DFT results

formula  case  method  pull-back force on OH at 6.38 fs [eV/Å]  pull-back force on OH at 14.39 fs [eV/Å]  pull-back force on OH at 24.89 fs [eV/Å]  pull-back force on OH at 41.39 fs [eV/Å]  pull-back force on OH at 62.39 fs [eV/Å]
(0001) surface of α-quartz SiO₂, originally bare and siloxane-terminated, then dosed with 3.5 HCl per nm²  recoil ejection of OH from the surface, 6.983 eV of recoil energy imparted along the outward normal to the entire OH moiety, attached via 1 O–Si bond with its O lying 0.72 Å beneath the topmost atom, 1.44 nm² simulation cell, 0 K, single run  r²SCAN molecular dynamics  4.95  3.89  1.98  0.74  0.34